According to r2SCAN shifted to the HSE06 gap, K2LiNbO4 (space group #14) has a refractive index at 589 nm in a direction 37° from the a axis of 1.74, a principal index of refraction at λ = 589 nm with vibration direction 35° from c of 1.75 and an index of refraction for b-polarized light (589 nm) of 1.76.

According to r2SCAN+rVV10 shifted to the HSE06 gap, C10H10Cu2O12 (space group #14) has a principal index of refraction at λ = 589 nm with vibration direction 29° from c of 1.62, a refractive index at 589 nm in a direction 54° from the a axis of 1.74 and an index of refraction for b-polarized light (589 nm) of 1.80.

According to r2SCAN shifted to the HSE06 gap, Ag3SF (space group P21/c) has a refractive index n for 589 nm light polarised nearly normal to the b–c plane of 3.19, an index of refraction for b-polarized light (589 nm) of 3.40 and a principal index of refraction at λ = 589 nm with vibration direction 4° from c of 3.60.

According to r2SCAN+rVV10 shifted to the HSE06 gap, KLaPaS4 (space group Imma) has an index of refraction along a at a wavelength of 589 nm of 2.27, an index of refraction for b-polarized light (589 nm) of 2.11 and an index of refraction for c-polarized light (589 nm) of 2.21.

According to r2SCAN shifted to the HSE06 gap, Sr2TiO(PO4)2 (space group #9) has a principal index of refraction at λ = 589 nm with vibration direction 23° from c of 1.81, an index of refraction for b-polarized light (589 nm) of 1.82 and a refractive index at 589 nm in a direction 54° from the a axis of 1.92.

At the r2SCAN shifted to the HSE06 gap level, Sr2BiCu3O6 (space group #123) shows an ordinary refractive index at 589 nm of 2.64 and an index of refraction for c-polarized light (589 nm) of 2.21.

At the r2SCAN+rVV10 shifted to the HSE06 gap level, C14H10ClNO3S (space group P-1) shows a refractive index at 589 nm in a direction 53° from the a axis of 1.71, a n(589 nm) at 32° from the b axis of 1.88 and a principal index of refraction at λ = 589 nm with vibration direction 19° from c of 1.96.

At the r2SCAN+rVV10 shifted to the HSE06 gap level, PmHBr2 (space group R3m) shows an ordinary refractive index at 589 nm of 2.18 and an index of refraction for c-polarized light (589 nm) of 2.07.

At the r2SCAN shifted to the HSE06 gap + spin-orbit coupling level, K2CdPb (space group Cmcm) shows an index of refraction along a at a wavelength of 589 nm of 2.26, an index of refraction for b-polarized light (589 nm) of 3.56 and an index of refraction for c-polarized light (589 nm) of 3.43.

At the r2SCAN+U shifted to the HSE06 gap level, Sr4FeRuO8 (space group Cmmm) shows an index of refraction along a at a wavelength of 589 nm of 2.58, an index of refraction for b-polarized light (589 nm) of 2.41 and an index of refraction for c-polarized light (589 nm) of 2.48.

According to r2SCAN+U shifted to the HSE06 gap, KNa2LiFe2Ti2Si8O24 (space group #9) has a refractive index at 589 nm in a direction 3° from the a axis of 1.73, a n(589 nm) nearly ⊥ ab of 1.79 and an index of refraction for b-polarized light (589 nm) of 1.80.

At the r2SCAN shifted to the HSE06 gap level, triclinic bismuth orthoniobate shows a n(589 nm) at 33° from the b axis of 2.40, a principal index of refraction at λ = 589 nm with vibration direction 43° from c of 2.40 and a refractive index at 589 nm in a direction 23° from the a axis of 2.47.

According to r2SCAN+rVV10 shifted to the HSE06 gap, C12H13N5O5 (space group #4) has an index of refraction for b-polarized light (589 nm) of 1.64, a principal index of refraction at λ = 589 nm with vibration direction 23° from c of 1.90 and a refractive index at 589 nm in a direction 51° from the a axis of 2.00.

According to r2SCAN shifted to the HSE06 gap, SrInF5 (space group #15) has a principal index of refraction at λ = 589 nm with vibration direction 42° from c of 1.54, a refractive index at 589 nm in a direction 45° from the a axis of 1.56 and an index of refraction for b-polarized light (589 nm) of 1.56.

At the r2SCAN shifted to the HSE06 gap level, Cs3Sr2PuO6 (space group #12) shows a n(589 nm) nearly ⊥ ab of 1.88, a refractive index at 589 nm in a direction 3° from the a axis of 1.91 and an index of refraction for b-polarized light (589 nm) of 1.92.

According to r2SCAN shifted to the HSE06 gap, Na2LiRhH6 (space group #164) has an ordinary refractive index at 589 nm of 1.83 and an index of refraction for c-polarized light (589 nm) of 1.89.

According to r2SCAN+rVV10 shifted to the HSE06 gap, Li2PbPaCl8 (space group #2) has a n(589 nm) at 32° from the b axis of 1.72, a refractive index at 589 nm in a direction 48° from the a axis of 1.79 and a principal index of refraction at λ = 589 nm with vibration direction 37° from c of 1.80.

According to r2SCAN shifted to the HSE06 gap, Li8Sb2Te (space group #71) has an index of refraction along a at a wavelength of 589 nm of 2.99, an index of refraction for b-polarized light (589 nm) of 3.20 and an index of refraction for c-polarized light (589 nm) of 3.05.

According to r2SCAN+U+rVV10 shifted to the HSE06 gap, CrH2F2 (space group #12) has an index of refraction for c-polarized light (589 nm) of 1.43, an index of refraction for b-polarized light (589 nm) of 1.46 and an index of refraction for 589 nm light polarized perpendicular to the bc-plane of 1.47.

At the r2SCAN+U+rVV10 shifted to the HSE06 gap level, Sn2WF8 (space group C2/m) shows a principal index of refraction at λ = 589 nm with vibration direction 34° from c of 1.77, an index of refraction for b-polarized light (589 nm) of 1.85 and a refractive index at 589 nm in a direction 17° from the a axis of 1.92.

According to r2SCAN shifted to the HSE06 gap, Cs2Pb(TeO3)2 (space group #166) has an ordinary refractive index at 589 nm of 2.01 and an index of refraction for c-polarized light (589 nm) of 1.87.

According to r2SCAN shifted to the HSE06 gap + spin-orbit coupling, CsBiBe2Cl8 (space group #148) has an ordinary refractive index at 589 nm of 1.96 and an index of refraction for c-polarized light (589 nm) of 1.99.

At the r2SCAN shifted to the HSE06 gap level, SrGaPO (space group #186) shows an ordinary refractive index at 589 nm of 2.83 and an index of refraction for c-polarized light (589 nm) of 2.27.

At the r2SCAN+rVV10 shifted to the HSE06 gap level, Cs3Rb2CuSb2 (space group #166) shows an ordinary refractive index at 589 nm of 3.09 and an index of refraction for c-polarized light (589 nm) of 4.14.

According to r2SCAN+rVV10 shifted to the HSE06 gap, Na4Sr3As4 (space group #71) has an index of refraction along a at a wavelength of 589 nm of 3.22, an index of refraction for b-polarized light (589 nm) of 3.35 and an index of refraction for c-polarized light (589 nm) of 2.92.

At the r2SCAN+U+rVV10 shifted to the HSE06 gap level, MnF5 (space group Pnma) shows an index of refraction along a at a wavelength of 589 nm of 2.39, an index of refraction for b-polarized light (589 nm) of 2.48 and an index of refraction for c-polarized light (589 nm) of 1.88.

At the r2SCAN shifted to the HSE06 gap level, Ti3TeO8 (space group #1) shows a n(589 nm) at 45° from the b axis of 1.82, a principal index of refraction at λ = 589 nm with vibration direction 42° from c of 1.88 and a refractive index at 589 nm in a direction 48° from the a axis of 2.01.

According to r2SCAN+rVV10 shifted to the HSE06 gap, KLiTeI6 (space group #149) has an ordinary refractive index at 589 nm of 2.99 and an index of refraction for c-polarized light (589 nm) of 2.80.

According to r2SCAN shifted to the HSE06 gap, Ba7Ti2Nb4O21 (space group #166) has an ordinary refractive index at 589 nm of 2.25 and an index of refraction for c-polarized light (589 nm) of 2.14.

According to r2SCAN shifted to the HSE06 gap, LaAg(SeO4)2 (space group #2) has a n(589 nm) nearly ⊥ ab of 1.80, a n(589 nm) at 17° from the b axis of 1.83 and a refractive index at 589 nm in a direction 20° from the a axis of 1.86.

At the r2SCAN+rVV10 shifted to the HSE06 gap level, C13H16ClNOS (space group #2) shows a refractive index at 589 nm in a direction 19° from the a axis of 1.73, a principal index of refraction at λ = 589 nm with vibration direction 27° from c of 1.74 and a n(589 nm) at 40° from the b axis of 1.88.

According to r2SCAN+rVV10 shifted to the HSE06 gap, C14H8O3 (space group #18) has an index of refraction along a at a wavelength of 589 nm of 1.69, an index of refraction for b-polarized light (589 nm) of 2.14 and an index of refraction for c-polarized light (589 nm) of 2.04.